Simulation summary

a-SiO2 surface at a coverage of 4.1 OH/nm², band of the Si-O stretch of O bonded to Hf and Si (mixed with the symmetric Hf-O stretch of O bonded to Hf and Si; the higher in wavenumber of 2 such; one mode per cell) at the reacting site after the step O-H* + O-HfCl3* → (O)2HfCl2* + HCl (earlier: HfCl4 binds at O-H and loses Cl as HCl), in-plane cell area of 1.5 nm² / r2SCAN+rVV10 (remark: not checked against measurements; one small patch, and a learned potential made the glass; the product may have lower forms) / infrared intensity (per cell, field normal to the surface): 290 km/mol
H/Si(111) at 1 ML coverage (one H atop each surface Si), band of the C-H stretch of CH2 bonded to C and N (the higher in wavenumber of 2 such; 3 modes per cell) at the reacting site after the step Si-H* + Hf(NEtMe)4 → Si-Hf(NEtMe)3* + HNEtMe, in-plane cell area of 1.2 nm² / rev-vdW-DF2 (remark: not checked against measurements; the product may have lower forms) / infrared intensity (per cell, field normal to the surface): 4.1 km/mol
β-Si3N4(0001) with 6.0 NH2/nm² and 6.0 NH/nm², band of the N-H stretch of weakly hydrogen-bonded NH bonded to two Si (one mode per cell) at the reacting site before the step N-HfCl3* + NH3 → N-HfCl2(NH2)* + HCl (earlier: HfCl4 binds at N-H and loses Cl as HCl), in-plane cell area of 1.5 nm² / rev-vdW-DF2 (remark: not checked against measurements) / infrared intensity (per cell, field normal to the surface): 11 km/mol